## Si, interstitial Ca, charge +1, spin 1/2, about C3v symmetry, nucleus: Si with 4 Si at 2.35 to 2.36 Å, 5.98 Å from the atom with the most spin, mean of 3 alike
PBEsol on HSE06 geometries results
remark: probably depends on the cell's size; the isotropic part lacks core polarization
²⁹Si isotropic hyperfine coupling constant: -25.6 MHz
anisotropic ²⁹Si hyperfine constant b (A∥ = a + 2b): -0.35 MHz